Simulation summary

Fr2NiH3F (#42) by HSE06 hybrid DFT → energy of mixing ΔE_mix (reference states: Fr2NiH4 and Fr2NiF4, both in space group I4/mmm) -10.06 meV/atom